DFT results

Q: What does r²SCAN on r²SCAN+rVV10 geometries give for a surface Ge atom (bonded to 4 Ge, and to Hf of the adsorbate; 1.8 Å below the adsorbate-free surface's top heavy atom) beside the adsorbed product of the step Hf(NMe2)3* → Hf(NMe2)2* + NMe2* (earlier: Hf(NMe2)4 dissociates at its bond to NMe2) on clean Ge(100)-p(2×2) with buckled dimers (at a coverage of 0.78/nm²) (remark: the product may have lower forms)?
A: The Bader atomic charge q(Ge) in the electronic ground state is -0.36 e and the QTAIM charge of Ge in the presence of the core hole, including the hole's charge is -0.63 e.

Q: What does DFT (r2SCAN) give for a single Ge impurity atom in H-free SiOC glass with 9% C (total charge 0, sample mean over the set of cells) (remark: the glass is a bond-switching model)?
A: The Bader charge of Ge in the initial-state minimum before the hop is 0.94 e, the total magnetisation at the starting point of the migration path is 0.0 μ_B, the dNN(Ge) in the initial state of migration is 1.89 Å and the E_strain(IS) of the amorphous host, migration is 3.89 eV.